Calculated properties

crystal  system  theory  remark  φ (uncoated substrate) [eV]
(110) face of bare copper  ordered monolayer of the phosphonic acid C18H39O3P (R-PO(OH)2 → RPO3H* + ½ H2, R = octadecyl), grafting density 3.19 molecules/nm², 2 per simulation cell  r2SCAN+rVV10 on rev-vdW-DF2 geometries  not checked against measurements  4.55